According to BLYP, CaLaPd (I4mm, tetragonal) has a density of states within about 0.2 eV of the Fermi level of 1.242 states/eV per atom and a mean Fermi velocity of 2.640 10⁵ m/s.
According to HSE12+SOC, MgSrRh₄ (F4̄3m, cubic) has a density of states within about 0.2 eV of the Fermi level of 0.626 states/eV per atom.
At the DFT (LDA) level, Ta3Nb3Pt2 (Pmm2) shows a density of states within about 0.2 eV of the Fermi level of 1.176 states/eV per atom.
At the DFT-HSE06 level, Au₆Ag (P4/mmm, tetragonal) shows a density of states within about 0.2 eV of the Fermi level of 0.198 states/eV per atom.
At the HISS level, Ca3Zn2Ga (P4/mmm) (-0.5% biaxial strain in the (100) plane) shows a density of states within about 0.2 eV of the Fermi level of 0.472 states/eV per atom.
At the WC level, Ag₄Al (Immm, orthorhombic) (under 15 GPa) shows a density of states within about 0.2 eV of the Fermi level of 0.228 states/eV per atom.
According to HISS, HfZrAu2 (Pmmm) has a density of states within about 0.2 eV of the Fermi level of 0.784 states/eV per atom and a mean Fermi velocity of 5.549 10⁵ m/s.
At the TM level, YRu₂SiP (I4mm, tetragonal) (constrained to the YFe₂SiP lattice) shows a density of states within about 0.2 eV of the Fermi level of 0.415 states/eV per atom.
At the HISS level, TaPd₂Zn (P4/mmm, tetragonal) shows a density of states within about 0.2 eV of the Fermi level of 0.366 states/eV per atom.
At the DFT (LDA) level, Hf2NbMo3 (R-3m) shows a density of states within about 0.2 eV of the Fermi level of 0.578 states/eV per atom.
According to DFT-HSE06, Ta₂Cu (I4/mmm, tetragonal) has a density of states within about 0.2 eV of the Fermi level of 0.662 states/eV per atom and a mean Fermi velocity of 5.444 10⁵ m/s.
According to DFT-HSE06, CoB (Cmcm, orthorhombic) has a density of states within about 0.2 eV of the Fermi level of 0.178 states/eV per atom and a mean Fermi velocity of 4.671 10⁵ m/s.
According to PBEsol+SOC, VW (Pm3̄m, cubic) has a density of states within about 0.2 eV of the Fermi level of 0.785 states/eV per atom and a mean Fermi velocity of 5.789 10⁵ m/s.
According to DFT-r2SCAN, MgFeF₆ (R3̄, rhombohedral) ((0001) plane strained biaxially by +2.4%, remaining dimensions unchanged) (remark: doubtful: two programs disagree under PBEsol) has a density of states within about 0.2 eV of the Fermi level of 0.575 states/eV per atom, a spin polarisation near the Fermi level of 100 % and a largest spin moment on one atom of 3.393 μB.
According to optB88-vdW, BaIn₂AgZn (I4mm, tetragonal) has a density of states within about 0.2 eV of the Fermi level of 0.560 states/eV per atom.
According to DFT-r2SCAN, CuNiSb (P4/nmm, tetragonal) has a density of states within about 0.2 eV of the Fermi level of 0.580 states/eV per atom, a Drude plasma energy (mean over directions) of 5.827 eV, a Drude plasma energy (in the basal plane) of 5.882 eV, a Drude plasma energy (along c) of 5.714 eV, a resistivity times mean free path, ρλ (mean over directions) of 8.965 10⁻¹⁶ Ω m² and a resistivity times mean free path, ρλ (in the basal plane) of 8.596 10⁻¹⁶ Ω m².